DFT results

r2SCAN+rVV10 gives Bi4GaLa2 in P-4m2 a DOS(E_F) (with SOC) of 0.32 per eV per atom.